Simulation summary

| Compound | Space group | Case | Method | Density of states within about 0.4 eV of the Fermi energy [states/eV per atom] |
|---|---|---|---|---|
| PdAuSn4Bi4 | P2221, #17 | 2 + 2 superlattice | DFT (PBEsol) | 0.454 |